Simulation summary

Task: estimate the transition-state theory on HSE06-D3(BJ)//r²SCAN+rVV10 result for the reaction N-H* + SiMe3(NMe2) → N-SiMe3* + HNMe2 (SiMe3(NMe2) = (dimethylamino)trimethylsilane) on amine-functionalized monoclinic HfO<sub>2</sub>(001) bearing 3.8 bridging NH<sub>2</sub> and 3.8 bridging OH groups per square nanometer (1.06 nm² slab cell, gas phase at 10 Pa) (remark: r2SCAN+rVV10 missed its lab check on sticking probabilities; a lower path may exist; the slab has a lower form).
Answer: log10 of the net rate per site in s⁻¹ at 150 °C, for this reaction in the absence of competing ones -12.1, log10 of the net rate per site in s⁻¹ at 250 °C, for this reaction in the absence of competing ones -10.3, log10 of the net rate per site in s⁻¹ at 350 °C, for this reaction in the absence of competing ones -9.0 and log10 of the net rate per site in s⁻¹ at 450 °C, for this reaction in the absence of competing ones -8.1

Task: estimate the transition-state theory on ωB97M-V//r²SCAN+rVV10 result for the reaction O-H* + ZrCp(NMe2)3 → O-Zr(C5H5)(NMe2)2* + HNMe2 (with further changes of bonds; ZrCp(NMe2)3 = (cyclopentadienyl)tris(dimethylamido)zirconium) on amorphous SiO2 with 4.1 OH per nm² (1.45 nm² cell, gas at 10 Pa) (remark: r2SCAN+rVV10 missed its lab check on sticking probabilities; an upper limit; no saddle was found; one patch of a glass that a learned potential made; other bonds change too; the slab has a lower form).
Answer: log10 of the net rate per site in s⁻¹ at 150 °C, for this reaction in the absence of competing ones 4.2, log10 of the net rate per site in s⁻¹ at 250 °C, for this reaction in the absence of competing ones 4.1, log10 of the net rate per site in s⁻¹ at 350 °C, for this reaction in the absence of competing ones 4.1 and log10 of the net rate per site in s⁻¹ at 450 °C, for this reaction in the absence of competing ones 4.1

Task: estimate the transition-state theory on rev-vdW-DF2//r²SCAN+rVV10 result for the reaction benzotriazole → C6H4N3* + H* (by N-H scission) on pristine Cu(111) (0.88 nm² slab cell, gas phase at 10 Pa) (remark: this method missed its lab check on sticking probabilities; assumes that the H is carried off).
Answer: log10 of the net rate per site in s⁻¹ at 150 °C, for this reaction in the absence of competing ones 0.9, log10 of the net rate per site in s⁻¹ at 250 °C, for this reaction in the absence of competing ones 0.6, log10 of the net rate per site in s⁻¹ at 350 °C, for this reaction in the absence of competing ones 0.5 and log10 of the net rate per site in s⁻¹ at 450 °C, for this reaction in the absence of competing ones 0.5

Q: What does transition-state theory on optB88-vdW//r²SCAN+rVV10 give for the reaction Ge-H* + SiH2Cl2 → Ge-Cl* + SiH3Cl on dimerized (100) face of Si<sub>0.5</sub>Ge<sub>0.5</sub> (2×1 reconstruction, every dimer atom singly H-terminated) (1.22 nm² slab cell, gas phase at 10 Pa) (remark: r2SCAN+rVV10 missed its lab check on sticking probabilities; one random arrangement of the alloy)?
A: The log10 of the net rate per site in s⁻¹ at 150 °C, for this reaction in the absence of competing ones is -9.5, the log10 of the net rate per site in s⁻¹ at 250 °C, for this reaction in the absence of competing ones is -7.6, the log10 of the net rate per site in s⁻¹ at 350 °C, for this reaction in the absence of competing ones is -6.2 and the log10 of the net rate per site in s⁻¹ at 450 °C, for this reaction in the absence of competing ones is -5.2.

Task: estimate the transition-state theory on optB88-vdW//r²SCAN+rVV10 result for the reaction Ru(EtCp)(NC4H4) → C11H12NRu* + H* (by C-H scission; Ru(EtCp)(NC4H4) = (ethylcyclopentadienyl)(pyrrolyl)ruthenium) on Cu<sub>2</sub>O(100) surface bearing 5.6 bridging OH groups per nm², representing the native oxide of copper (1.43 nm² slab cell, gas phase at 10 Pa) (remark: r2SCAN+rVV10 missed its lab check on sticking probabilities; a by-product's leaving isn't counted; the product can fall back, so it assumes a further step that takes 1 s; with estimated vibrations).
Answer: log10 of the net rate per site in s⁻¹ at 150 °C, for this reaction in the absence of competing ones -8.5, log10 of the net rate per site in s⁻¹ at 250 °C, for this reaction in the absence of competing ones -9.6, log10 of the net rate per site in s⁻¹ at 350 °C, for this reaction in the absence of competing ones -10.3 and log10 of the net rate per site in s⁻¹ at 450 °C, for this reaction in the absence of competing ones -10.9

Task: estimate the transition-state theory on HSE06-D3(BJ)//r²SCAN+rVV10 result for the reaction N-H* + IiPr → N* and (IiPr·H)* (IiPr = 1,3-diisopropylimidazol-2-ylidene) on amorphous Si<sub>3</sub>N<sub>4</sub> surface with 4.3 NH<sub>2</sub> nm⁻² and 4.3 NH nm⁻² (2.33 nm² slab cell, gas phase at 10 Pa) (remark: r2SCAN+rVV10 missed its lab check on sticking probabilities; its edge-sharing tetrahedra may be unusually reactive; one patch of a glass that a learned potential made; the product can fall back, so it assumes a further step that takes 1 s; the slab has a lower form).
Answer: log10 of the net rate per site in s⁻¹ at 150 °C, for this reaction in the absence of competing ones -5.4, log10 of the net rate per site in s⁻¹ at 250 °C, for this reaction in the absence of competing ones -6.9, log10 of the net rate per site in s⁻¹ at 350 °C, for this reaction in the absence of competing ones -8.0 and log10 of the net rate per site in s⁻¹ at 450 °C, for this reaction in the absence of competing ones -8.8

Task: estimate the transition-state theory on rev-vdW-DF2//r²SCAN+rVV10 result for the reaction [C5H14NSi]* + Mo(NtBu)2(NMe2)2 → NMe2* + [C5H14NSi]Mo(NtBu)2(NMe2)* (Mo(NtBu)2(NMe2)2 = bis(tert-butylimido)bis(dimethylamido)molybdenum) at a full inhibitor layer of (dimethylamino)trimethylsilane (bound by SiMe3(NMe2) → SiC5H14N* + ½ H2; 2.0 per nm²) on pristine Mo(110) (1.54 nm² slab cell, gas phase at 10 Pa) (remark: not checked against measurements; the product can fall back, so it assumes a further step that takes 1 s; with estimated vibrations).
Answer: log10 of the net rate per site in s⁻¹ at 150 °C, for this reaction in the absence of competing ones -11.1, log10 of the net rate per site in s⁻¹ at 250 °C, for this reaction in the absence of competing ones -11.3 and log10 of the net rate per site in s⁻¹ at 350 °C, for this reaction in the absence of competing ones -12.6

Q: What does transition-state theory on optB88-vdW//r²SCAN+rVV10 give for the reaction Ru(chd)(CO)3 → C9H7O3Ru* + H* (by C-H scission; Ru(chd)(CO)3 = tricarbonyl(1,3-cyclohexadiene)ruthenium) at a full inhibitor layer of butanal (bound by butanal → C4H7O* + ½ H2; 3.8 per nm²) on pristine Ru(0001) (1.57 nm² slab cell, gas phase at 10 Pa) (remark: not checked against measurements; a product has no bond to the surface, and might desorb; assumes that the H is carried off; the inhibitors move aside, over an unknown barrier; with estimated vibrations)?
A: The log10 of the net rate per site in s⁻¹ at 150 °C, for this reaction in the absence of competing ones is -7.4, the log10 of the net rate per site in s⁻¹ at 250 °C, for this reaction in the absence of competing ones is -6.8 and the log10 of the net rate per site in s⁻¹ at 350 °C, for this reaction in the absence of competing ones is -6.3.

Q: What does transition-state theory on optB88-vdW//r²SCAN+rVV10 give for the reaction CH3O3S* + H2O → MeSO3H + OH* at a full inhibitor layer of methanesulfonic acid (bound by MeSO3H → CH3SO3* + ½ H2; 6.1 per nm²) on pristine W(110) (1.48 nm² slab cell, gas phase at 10 Pa) (remark: r2SCAN+rVV10 missed its lab check on layers' densities and losses; a higher saddle may lie on the way; a lower path may exist; includes a rearrangement of the surface; the loss may only thin the layer; the top comes before the co-reactant splits)?
A: The log10 of the net rate per site in s⁻¹ at 150 °C, for this reaction in the absence of competing ones is -10.9, the log10 of the net rate per site in s⁻¹ at 250 °C, for this reaction in the absence of competing ones is -6.4, the log10 of the net rate per site in s⁻¹ at 350 °C, for this reaction in the absence of competing ones is -4.6 and the log10 of the net rate per site in s⁻¹ at 450 °C, for this reaction in the absence of competing ones is -3.8.

Task: estimate the transition-state theory on optB88-vdW//r²SCAN+rVV10 result for the reaction O-H* + MoCl5 → O-MoCl4* + HCl at a full inhibitor layer of trimethoxy(propyl)silane (bound by Si(nPr)(OMe)3 + H* → SiC5H13O2* + CH4O; 2.0 per nm²), less one molecule per cell, on amorphous TiO<sub>2</sub> surface with an OH density of 4.1 nm⁻² (1.46 nm² slab cell, gas phase at 10 Pa) (remark: not checked against measurements; one patch of a glass that a learned potential made; with estimated vibrations).
Answer: log10 of the net rate per site in s⁻¹ at 250 °C, for this reaction in the absence of competing ones 2.5, log10 of the net rate per site in s⁻¹ at 400 °C, for this reaction in the absence of competing ones 2.7 and log10 of the net rate per site in s⁻¹ at 550 °C, for this reaction in the absence of competing ones 2.1

Task: estimate the transition-state theory on r²SCAN+rVV10 result for the reaction InCp → In* + C5H5* (InCp = (cyclopentadienyl)indium) on clean (100) surface of TiN (1.16 nm² slab cell, gas phase at 10 Pa) (remark: this method missed its lab check on sticking probabilities; a lower path may exist; its electronic state is in doubt; the product can fall back, so it assumes a further step that takes 1 s).
Answer: log10 of the net rate per site in s⁻¹ at 150 °C, for this reaction in the absence of competing ones 2.4, log10 of the net rate per site in s⁻¹ at 250 °C, for this reaction in the absence of competing ones -0.4, log10 of the net rate per site in s⁻¹ at 350 °C, for this reaction in the absence of competing ones -2.3 and log10 of the net rate per site in s⁻¹ at 450 °C, for this reaction in the absence of competing ones -3.6

Q: What does transition-state theory on ωB97M-V//r²SCAN+rVV10 give for the reaction OH* + aniline → NHPh* + H2O on hydroxylated wurtzite ZnO(0001), with 5.6 bridging OH per nm² (1.08 nm² cell, gas at 10 Pa) (remark: r2SCAN+rVV10 missed its lab check on sticking probabilities; includes a rearrangement of the surface; no saddle was found; the polar slab has an unscreened field)?
A: The log10 of the net rate per site in s⁻¹ at 150 °C, for this reaction in the absence of competing ones is 1.5, the log10 of the net rate per site in s⁻¹ at 250 °C, for this reaction in the absence of competing ones is 4.1, the log10 of the net rate per site in s⁻¹ at 350 °C, for this reaction in the absence of competing ones is 4.2 and the log10 of the net rate per site in s⁻¹ at 450 °C, for this reaction in the absence of competing ones is 4.1.

Q: What does transition-state theory on optB88-vdW//r²SCAN+rVV10 give for the reaction O-H* + HfCpCl3 → O-Hf(C5H5)Cl2* + HCl (HfCpCl3 = trichloro(cyclopentadienyl)hafnium) on hydroxylated m-ZrO<sub>2</sub>(-111), bridging OH coverage 4.5 nm⁻² (1.33 nm² slab cell, gas phase at 10 Pa) (remark: r2SCAN+rVV10 missed its lab check on sticking probabilities; a higher saddle may lie on the way; an unconfirmed saddle; an upper limit; includes a rearrangement of the surface; with estimated vibrations)?
A: The log10 of the net rate per site in s⁻¹ at 150 °C, for this reaction in the absence of competing ones is -4.2, the log10 of the net rate per site in s⁻¹ at 250 °C, for this reaction in the absence of competing ones is -1.0, the log10 of the net rate per site in s⁻¹ at 350 °C, for this reaction in the absence of competing ones is 1.1 and the log10 of the net rate per site in s⁻¹ at 450 °C, for this reaction in the absence of competing ones is 2.6.

Q: What does transition-state theory on ωB97M-V//r²SCAN+rVV10 give for the reaction PCl3 → PCl2(HO)* + Cl* (in which its P-Cl bond parts, with what it took from the surface in brackets) on amorphous Al<sub>2</sub>O<sub>3</sub> surface with an OH density of 7.2 nm⁻² (1.11 nm² slab cell, gas phase at 10 Pa) (remark: r2SCAN+rVV10 missed its lab check on sticking probabilities; a product has no bond to the surface, and might desorb; includes a surface proton's move; no saddle was found; one patch of a glass that a learned potential made; the product can fall back, so it assumes a further step that takes 1 s; the slab has a lower form)?
A: The log10 of the net rate per site in s⁻¹ at 150 °C, for this reaction in the absence of competing ones is 3.2, the log10 of the net rate per site in s⁻¹ at 250 °C, for this reaction in the absence of competing ones is 0.2, the log10 of the net rate per site in s⁻¹ at 350 °C, for this reaction in the absence of competing ones is -1.9 and the log10 of the net rate per site in s⁻¹ at 450 °C, for this reaction in the absence of competing ones is -3.3.

Task: estimate the transition-state theory on rev-vdW-DF2//r²SCAN+rVV10 result for the reaction Ru(tmm)(CO)3 → C7H5O3Ru* + H* (by C-H scission; Ru(tmm)(CO)3 = tricarbonyl(trimethylenemethane)ruthenium) at a full inhibitor layer of aniline (bound by aniline → C6H6N* + ½ H2; 2.0 per nm²), less one molecule per cell, on pristine Co(0001) (1.47 nm² slab cell, gas phase at 10 Pa) (remark: not checked against measurements; from a constrained structure, not a true saddle; other bonds change too; the inhibitors move aside, over an unknown barrier; the top may be a constrained point on the way into the layer; with estimated vibrations).
Answer: log10 of the net rate per site in s⁻¹ at 150 °C, for this reaction in the absence of competing ones -3.6, log10 of the net rate per site in s⁻¹ at 250 °C, for this reaction in the absence of competing ones -3.3 and log10 of the net rate per site in s⁻¹ at 350 °C, for this reaction in the absence of competing ones -3.0

Task: estimate the transition-state theory on optB88-vdW//r²SCAN+rVV10 result for the reaction O-H* + Ru(cymene)(chd) → O-Ru(chd)(cymene·H)* (Ru(cymene)(chd) = (1,3-cyclohexadiene)(p-cymene)ruthenium) on a-WO<sub>3</sub> surface (4.1 OH nm⁻²) representing the native oxide of tungsten (1.46 nm² slab cell, gas phase at 10 Pa) (remark: r2SCAN+rVV10 missed its lab check on sticking probabilities; a lower path may exist; an electron probably moves on adsorption; one patch of a glass that a learned potential made; the adsorbed molecule is an ion; the product can fall back, so it assumes a further step that takes 1 s).
Answer: log10 of the net rate per site in s⁻¹ at 150 °C, for this reaction in the absence of competing ones -7.1, log10 of the net rate per site in s⁻¹ at 250 °C, for this reaction in the absence of competing ones -4.7, log10 of the net rate per site in s⁻¹ at 350 °C, for this reaction in the absence of competing ones -4.8 and log10 of the net rate per site in s⁻¹ at 450 °C, for this reaction in the absence of competing ones -6.2